Mg7N6Si in Ibam, no. 72 (-0.8% biaxial strain in the (001) plane) was studied in DFT-PBE, where its computed energy gap equals 1.6 eV. A freestanding sheet of Te2V was studied in CHGNet 0.3.0 (machine-learned potential) (remark: without LO-TO splitting), where its highest-frequency Γ mode without LO–TO splitting equals 229 cm^-1.